When tetragonal SrCsAs [#129] is calculated with DFT-PBEsol, the bulk modulus is 19 GPa.